Calculated properties

We ran PBEsol on a (11-20) film of CMo₂Ta (about 8 Å thick (on the ordered crystal's own axes), with Cr for the outermost Mo) and found that its mean nearest-neighbour (NN) spacing is 2.180 Å, its geometric thickness (center to center of the outermost atoms) is 5.877 Å and its substituent–host nearest-neighbor distance in the film is 1.960 Å.
We ran r2SCAN on the tetragonal Al₄FeGe₂Sc₂ (100) surface (I4/mmm) (4.0 Å film) and found that its mean nearest-neighbour (NN) spacing is 2.583 Å, its separation of the film's two opposite outermost atomic planes is 2.610 Å and its minimum nearest-neighbour distance is 2.470 Å.
When the monoclinic O₆Ta₂V (010) surface (C2/m) (5.6 Å film) is calculated with HSE06, the mean nearest-neighbour (NN) spacing is 1.884 Å, the separation of the film's two opposite outermost atomic planes is 4.513 Å and the minimum nearest-neighbour distance is 1.770 Å.
We ran r2SCAN on the orthorhombic Co₅GaMn₆ (010) surface (Cmmm) (18.1 Å film) and found that its mean nearest-neighbour (NN) spacing is 2.479 Å, its separation of the film's two opposite outermost atomic planes is 16.47 Å and its minimum nearest-neighbour distance is 2.446 Å.
We ran r2SCAN on the tetragonal Sc₂TiZn₃ (101) surface (P4/mmm) (12.3 Å film) and found that its mean nearest-neighbour (NN) spacing is 2.758 Å, its separation of the film's two opposite outermost atomic planes is 11.64 Å and its minimum nearest-neighbour distance is 2.621 Å.
We ran HSE06+D3 on a sheet of trigonal AlClS (P3m1) (2 layers) and found that its mean nearest-neighbour (NN) spacing is 2.144 Å, its geometric thickness (center to center of the outermost atoms) is 9.513 Å and its mean interlayer d-spacing is 6.473 Å.
We ran r2SCAN+D3(BJ) on a sheet of rhombohedral Cl₆Cu₂Mo (R3) (2 layers) and found that its mean nearest-neighbour (NN) spacing is 2.231 Å, its geometric thickness (center to center of the outermost atoms) is 8.672 Å and its mean interlayer d-spacing is 5.781 Å.
When the monoclinic C₂Hf₄N₃Zr (100) surface (C2/m) (9.3 Å film) is calculated with r2SCAN, the mean nearest-neighbour (NN) spacing is 2.150 Å, the separation of the film's two opposite outermost atomic planes is 8.092 Å and the minimum nearest-neighbour distance is 2.014 Å.
We ran r2SCAN on the tetragonal CoFe₄Ga (110) surface (P4/mmm) (8.1 Å film) and found that its mean nearest-neighbour (NN) spacing is 2.416 Å, its separation of the film's two opposite outermost atomic planes is 7.166 Å and its minimum nearest-neighbour distance is 2.362 Å.
When the hexagonal Ni₂Sn₃ (0001) surface (P6₃/mmc) (12.4 Å film) is calculated with r2SCAN, the mean nearest-neighbour (NN) spacing is 2.566 Å, the separation of the film's two opposite outermost atomic planes is 10.45 Å and the minimum nearest-neighbour distance is 2.490 Å.
We ran r2SCAN on the beta-Mg₂Si (111) surface (3.7 Å film) and found that its mean nearest-neighbour (NN) spacing is 2.692 Å, its separation of the film's two opposite outermost atomic planes is 1.515 Å and its minimum nearest-neighbour distance is 2.692 Å.
We ran PBEsol on a (10-11) film of Ni2AuIn4 (about 7 Å thick (on the ordered crystal's own axes), with Ag for the outermost In) and found that its mean nearest-neighbour (NN) spacing is 2.571 Å, its geometric thickness (center to center of the outermost atoms) is 5.526 Å and its substituent–host nearest-neighbor distance in the film is 2.545 Å.
We ran PBEsol on the tetragonal GdRu₄Sn₆ (001) surface (I4̄2m) (9.8 Å film) and found that its mean nearest-neighbour (NN) spacing is 2.651 Å, its separation of the film's two opposite outermost atomic planes is 8.858 Å and its minimum nearest-neighbour distance is 2.570 Å.
We ran r2SCAN+D3(BJ) on a sheet of h-N₃W₂ (2 layers) and found that its mean nearest-neighbour (NN) spacing is 2.045 Å, its geometric thickness (center to center of the outermost atoms) is 12.84 Å and its mean interlayer d-spacing is 7.701 Å.
We ran r2SCAN on the rhombohedral Ag₂Ca₄GaZn (112̄0) surface (R3̄m) (12.8 Å film) and found that its mean nearest-neighbour (NN) spacing is 3.076 Å, its separation of the film's two opposite outermost atomic planes is 10.60 Å and its minimum nearest-neighbour distance is 2.961 Å.
We ran r2SCAN on the cubic AlRuTaV (110) surface (F4̄3m) (8.7 Å film) and found that its mean nearest-neighbour (NN) spacing is 2.596 Å, its separation of the film's two opposite outermost atomic planes is 6.779 Å and its minimum nearest-neighbour distance is 2.539 Å.
When a sheet of CdSbO2F (P21/m) (1 layer) is calculated with HSE06+D3, the mean nearest-neighbour (NN) spacing is 2.075 Å, the geometric thickness (center to center of the outermost atoms) is 4.635 Å, the a is 4.112 Å and the unit cell dimension b is 7.330 Å.
We ran PBEsol on a (100) film of Cu₃Pd (about 7 Å thick, with Zn for the outermost Cu) and found that its mean nearest-neighbour (NN) spacing is 2.541 Å, its geometric thickness (center to center of the outermost atoms) is 5.691 Å and its substituent–host nearest-neighbor distance in the film is 2.525 Å.
We ran r2SCAN on the orthorhombic AgBa₂ (010) surface (Pnma) (9.5 Å film) and found that its mean nearest-neighbour (NN) spacing is 3.208 Å, its separation of the film's two opposite outermost atomic planes is 7.476 Å and its minimum nearest-neighbour distance is 2.864 Å.
We ran HSE06 on the orthorhombic Cd₂MgO₃ (100) surface (Cmc2₁) (5.3 Å film) and found that its mean nearest-neighbour (NN) spacing is 2.016 Å, its separation of the film's two opposite outermost atomic planes is 3.227 Å and its minimum nearest-neighbour distance is 1.971 Å.
When the (010) surface of CaAgSb (Pnma) (6.8 Å film) is calculated with PBEsol, the mean nearest-neighbour (NN) spacing is 2.891 Å, the separation of the film's two opposite outermost atomic planes is 5.129 Å and the minimum nearest-neighbour distance is 2.766 Å.
We ran PBEsol on a (10-10) film of RhYZn (about 12 Å thick (on the ordered crystal's own axes), with Co for the outermost Rh) and found that its mean nearest-neighbour (NN) spacing is 2.615 Å, its geometric thickness (center to center of the outermost atoms) is 10.68 Å and its substituent–host nearest-neighbor distance in the film is 2.450 Å.
When a (10-10) film of MgCd3Zn2S6 (about 12 Å thick ({11-20} on the underlying hexagonal axes), with Se for the outermost S) is calculated with PBEsol, the mean nearest-neighbour (NN) spacing is 2.371 Å, the geometric thickness (center to center of the outermost atoms) is 10.87 Å and the substituent–host nearest-neighbor distance in the film is 2.366 Å.
We ran PBEsol on the trigonal Ga₂MnRh₃ (112̄0) surface (P3̄m1) (4.2 Å film) and found that its mean nearest-neighbour (NN) spacing is 2.550 Å, its separation of the film's two opposite outermost atomic planes is 2.314 Å and its minimum nearest-neighbour distance is 2.544 Å.